First-principles data

* Sc2SbSe (space group R-3m): MACE-MPA-0 (machine-learned potential) isotropic shear modulus μ (Hill approximation) 41.47 GPa, Hill Young's modulus EH 102.5 GPa, C11 111.1 GPa, C12 32.56 GPa, C13 47.26 GPa, C33 104.8 GPa